| Crystal | Space group | Case | Theory | Remark | Result |
|---|---|---|---|---|---|
| diamond cubic Si | Fd-3m | S on Si's site next to interstitial Cl, charge 0, spin 1/2, about Cs symmetry, nucleus: Si with 4 Si at 2.35 to 2.36 Å, 5.61 Å from the atom with the most spin, mean of 2 alike | HSE | - | Voronoi spin population of the atom 0.019 electrons; spin-up minus spin-down s occupation in the atom's PAW sphere 0.004 electrons; atomic p spin population ρp (PAW sphere) 0.006 electrons |
| 4H-silicon carbide | - | silicon vacancy defect next to titanium at the silicon position, 4H polytype, charge -3, spin 1/2, on the hexagonal site of Si and the quasi-cubic site of Si, about C1 symmetry, nucleus: Si with 4 C at 1.83 to 1.90 Å, 1.83 Å from the atom with the most spin | DD-PBE0 on HSE06 geometries | - | Voronoi spin population of the atom 0.008 electrons |
| m-hafnium oxide | - | nitrogen interstitial next to a nitrogen interstitial, charge +1, spin 1/2, about C1 symmetry, nucleus: Hf with 7 O at 2.04 to 2.52 Å and 2 N at 2.12 to 2.64 Å, 2.12 Å from the atom with the most spin | r²SCAN on HSE06 geometries | this charge is never the stable one | Voronoi spin population of the atom 0.013 electrons |